At the MACE-MPA-0 (machine-learned potential) level, Mg4Pt2GaSn (space group P-6m2) shows a Voigt–Reuss–Hill shear modulus of 34.88 GPa, a Young's modulus (Voigt–Reuss–Hill average) of 91.82 GPa, an elastic stiffness c11 of 138.3 GPa, an elastic stiffness c12 of 92.31 GPa, an elastic stiffness c13 of 31.43 GPa and an elastic stiffness c33 of 165.5 GPa.
According to r²SCAN, orthorhombic HgMg<sub>3</sub>Se<sub>4</sub> (space group Pmm2) (on the lattice of Cd3HgSe4) has a Voigt–Reuss–Hill shear modulus of 17.70 GPa, a Young's modulus (Voigt–Reuss–Hill average) of 45.57 GPa, a polycrystalline Poisson's ratio ν (Hill average) of 0.287, a speed of sound (longitudinal, polycrystalline) of 3.757 km/s and an isotropic aggregate V<sub>S</sub> of 2.052 km/s.
According to PET-OMat-S (machine-learned potential), orthorhombic AlNb<sub>2</sub>Ru<sub>5</sub> (space group Pmmm) has a Voigt–Reuss–Hill shear modulus of 86.93 GPa, a Young's modulus (Voigt–Reuss–Hill average) of 231.6 GPa, a polycrystalline Poisson's ratio ν (Hill average) of 0.332, a speed of sound (longitudinal, polycrystalline) of 5.894 km/s, an isotropic aggregate V<sub>S</sub> of 2.954 km/s and a Debye temperature (elastic) of 400.3 K.
According to PET-MAD-S 1.6 (machine-learned potential), Ti2Nb2IrCu (space group P4/mmm) (remark: doubtful: the cell is unstable against strain in DFT) has a Voigt–Reuss–Hill shear modulus of 49.36 GPa, a Young's modulus (Voigt–Reuss–Hill average) of 133.9 GPa, an elastic stiffness c11 of 207.8 GPa, an elastic stiffness c12 of 171.1 GPa, an elastic stiffness c13 of 131.5 GPa and an elastic stiffness c33 of 159.8 GPa.
According to MACE-MPA-0 (machine-learned potential), chalcopyrite BeCN<sub>2</sub> has a Voigt–Reuss–Hill shear modulus of 226.8 GPa, a Young's modulus (Voigt–Reuss–Hill average) of 537.9 GPa, an elastic stiffness c11 of 554.7 GPa, an elastic stiffness c12 of 116.9 GPa, an elastic stiffness c13 of 204.4 GPa and an elastic stiffness c33 of 411.3 GPa.
At the PET-OMat-S (machine-learned potential) level, tetragonal Al<sub>3</sub>CuRu (space group I4mm) shows a Voigt–Reuss–Hill shear modulus of 68.80 GPa, a Young's modulus (Voigt–Reuss–Hill average) of 177.6 GPa, a polycrystalline Poisson's ratio ν (Hill average) of 0.291, a speed of sound (longitudinal, polycrystalline) of 6.295 km/s, an isotropic aggregate V<sub>S</sub> of 3.418 km/s and a Debye temperature (elastic) of 472.8 K.
According to MACE-MPA-0 (machine-learned potential), rhombohedral BiHf<sub>2</sub>KO<sub>6</sub> (space group R3) has a Voigt–Reuss–Hill shear modulus of 66.44 GPa, a Young's modulus (Voigt–Reuss–Hill average) of 162.8 GPa, an elastic stiffness c11 of 199.4 GPa, an elastic stiffness c12 of 66.96 GPa, an elastic stiffness c13 of 45.08 GPa and an elastic stiffness c33 of 178.8 GPa.
According to SevenNet-0 (machine-learned potential), Ca5Au4Ga (space group P4/mmm) has a Voigt–Reuss–Hill shear modulus of 16.58 GPa, a Young's modulus (Voigt–Reuss–Hill average) of 44.46 GPa, an elastic stiffness c11 of 65.81 GPa, an elastic stiffness c12 of 36.43 GPa, an elastic stiffness c13 of 37.28 GPa and an elastic stiffness c33 of 65.33 GPa.